Calculated properties

rev-vdW-DF2 gives the reaction cyclo[CH(SiCl)CHCHCHCH]* → cyclo[CH(Si)CHCHCHCH]* + Cl* on Si-terminated Mo3Si(110) (remark: not checked against measurements) an energy change of the surface reaction, each species adsorbed on its own of 0.42 eV.

RPBE//rev-vdW-DF2 gives Co(CH2CHCH2)* + H* → Co* + CH3CHCH2* over the Al/Co-terminated CoAl (110) surface (remark: this method puts whole depositions too far uphill; the program warned about an electronic state; may include the slab's own magnetism) an energy change of the surface reaction, each species adsorbed on its own of 0.32 eV.

optB88-vdW//rev-vdW-DF2 gives SiH3SiH2* dissociation to SiH3* and SiH2* on the silicon-terminated (021) surface of C49-phase TiSi2 (a < c < b setting) (remark: not checked against measurements) an energy change of the surface reaction, each species adsorbed on its own of -0.47 eV.

optB88-vdW//rev-vdW-DF2 gives cyclo[CCCCHCHCH](ads) → CCHCHCHCC(ads) on Rh(211) (remark: not checked against measurements) an energy change of the surface reaction, each species adsorbed on its own of -0.44 eV.

r²SCAN+rVV10//rev-vdW-DF2 predicts that the elementary reaction Co(CH3N(CH3)CH2CHN(CH3)CH3)Cl2* → CoCl2* + CH3N(CH3)CH2CHN(CH3)CH3* on the Si termination of CoSi2(111) (remark: this method puts whole depositions too far uphill; a bond is so stretched that an adsorbate may be little more than its pieces) has an energy change of the surface reaction, each species adsorbed on its own of -0.54 eV.

RPBE//rev-vdW-DF2 predicts that the decomposition of chemisorbed or physisorbed CH3OH to surface-bound CH2OH and H on Co/Si-terminated CoSi(100) (remark: not checked against measurements) has an energy change of the surface reaction, each species adsorbed on its own of 0.51 eV.

r²SCAN+rVV10 gives the reaction Si-O + NH3 → Si-NH2 + H-O of one molecule with one Si-O bond in p-OSG (SiCOH) with 2 CH3 per 3 Si (cell composition Si27C18O45H54) (for one representative 1.62 Å Si–O bond, attacked Si coordinated by 3 O and 1 C, leaving O by 2 Si, Si–O–Si angle 152°) (remark: this method missed its lab check on reaction energies; the glass is a bond-switching model) an energy of reaction from the separated gas molecule and glass, negative when energetically favored of 0.52 eV.

rev-vdW-DF2//r²SCAN+rVV10 predicts that the etch step (*Si)SiF3 + HF(g) + H2O(g) → *SiH + H2O(g) + SiF4(g) (HF breaking the last Si-Si back bond, with H2O as the proton's relay; once the site has reacted with 2 HF) on H/Si0.5Ge0.5(100)-(2×1) at a coverage of one H on each dimer atom (Si site with initial bond lengths Si–F 1.58, 1.59, 1.59 Å and Si–Si 2.33 Å, 2.33 Å bond cleaved, 1.22 nm² cell) (remark: not checked against measurements; may include the relief of strain in an etched pit; one random arrangement of the alloy) has an E_rxn (non-interacting products minus non-interacting reactants) of -1.23 eV, a ΔE (separated reactants → adsorbed products) of -1.79 eV and an energy cost of releasing both volatile products from the surface into the gas phase of 0.56 eV.

RPBE//r²SCAN+rVV10 gives the reaction BH3(g) → BH2* + H* (dissociative adsorption) at the two atoms of one dimer (bare Ge and bare Ge) on clean Ge0.875Sn0.125(001)-(2×1) surface of a layer commensurate with the germanium lattice (−1.9% in-plane strain) (2.56 nm² surface cell) (remark: not checked against measurements; one random arrangement of the alloy; other bonds change too) an energy of reaction, from isolated reactants to product of -0.81 eV.

r²SCAN+rVV10//rev-vdW-DF2 predicts that the elementary step SiH2N(C(CH3)(NCH3))(CH3)* → SiH2* + Me-amd* on CsCl-structured RuSi(110) with mixed Ru/Si termination (Me-amd: N,N'-dimethylacetamidinate) (remark: not checked against measurements) has an energy change of the surface reaction, each species adsorbed on its own of 0.34 eV.

rev-vdW-DF2//r²SCAN+rVV10 gives the reaction C6H6N* + H2O → aniline + OH* at a full inhibitor layer of aniline (bound by aniline → C6H6N* + ½ H2; 2.0 per nm²) on bare W(110) slab (1.48 nm² supercell) (remark: r2SCAN+rVV10 missed its lab check on layers' densities and losses) a final-state energy with products adsorbed, relative to reactants at infinite separation of -1.02 eV, a reaction energy to the fully separated products, referenced to the separated reactants of 1.46 eV and a byproduct desorption energy, E_des of 2.48 eV.

RPBE//rev-vdW-DF2 predicts that the reaction Mo(CH2CHCH2)Cp(CO)2* + O* → Mo(CH2CHCH2)Cp(CO)* + CO2* on Mo(321) (remark: this method puts whole depositions too far uphill) has an energy change of the surface reaction, each species adsorbed on its own of 0.21 eV.